First-principles data

compound  space group  case  theory  remark  result
Si₂GeSn  P3m1  neutral Si vacancy (V(Si)) (next to 1 Ge and 3 Sn), 36-atom simulation cell, with respect to the elemental phases  r2SCAN+rVV10  doubtful: it includes the strain energy of another functional's geometry  E_f 1.3 eV
indium aluminum phosphide (InAl₂P₃)  Cmc2₁  -  PBE  -  a 11.95 Å; length of lattice vector b 6.902 Å; unit-cell edge length c 6.542 Å; density 3.222 g/cm^3; nearest-neighbor distance averaged over all atoms 2.411 Å; smallest interatomic separation 2.376 Å
AlTaO₄ (aluminium tantalate)  C2/m  (100) surface plane, d_slab = 5.8 Å  PBEsol  -  E_vac − E_VBM 7.7 eV
HfZrSe3Te  P21/m  sheet, 1 layer  PBE+D3(BJ)  -  nearest-neighbor distance averaged over all atoms 2.700 Å; z_max − z_min of the atomic positions 3.657 Å; a 3.776 Å; length of lattice vector b 13.12 Å
La3Y3Nb2O14  C2  -  LDA  -  formation energy -3.7 eV/atom
kalsilite (KAlSiO4)  P63  N substituting for O (2-fold site), 12.5% N  r2SCAN  -  a 5.157 Å; unit-cell edge length c 8.960 Å; average distance from the dopant site to its 2 nearest neighbors 1.762 Å; relative change in volume per atom 2.256 %
magnesium zinc oxide (Mg₂Zn₃O₅)  R3m  -  PBE  -  formation energy -1.9 eV/atom
CaCdBr4  P2/m  -  HSE06@PBE  -  calculated bandgap 4.1 eV
tetragonal strontium titanium oxide  -  neutral antisite Ti on the Sr sublattice (Ti(Sr)), 40-site supercell  PBEsol  doubtful: the moment doesn't fit the electron count, so bands are partly filled on this k-mesh  net spin magnetisation per cell 0.554 μB; largest single-site spin moment (m_max) 0.600 μB
magnesium indium aluminum oxide (MgInAlO₄)  R3m  Sc at the Mg position (Sc(Mg)), substituted fraction x = 1/4  LDA  doubtful: it includes the strain energy of another functional's geometry  energy of substitution -1.0 eV
iron tin arsenide (FeSnAs)  Pmn2₁  (100) surface plane, d_slab = 6.0 Å  revPBE  doubtful  D(E) averaged from about 0.2 eV below to about 0.2 eV above EF 1.161 states/eV per atom
GeSiN₂S  Cm  -  MACE-MPA-0 (machine-learned potential)  -  Debye temperature derived from elastic moduli 514.6 K